gaseous W(CO)4(py)⁺, doublet, cation of: tetracarbonyl(pyridine)tungsten by ωB97X-D3(BJ) -> shortest central atom–ligand distance d(W–C) 2.004 Å, longest centre–ligand distance r_max(W–C) 2.066 Å, W–N interatomic distance 2.212 Å, smallest C–W–C valence angle 87 °, largest ∠C–W–C 179 °, smallest C–W–N bond angle 91 °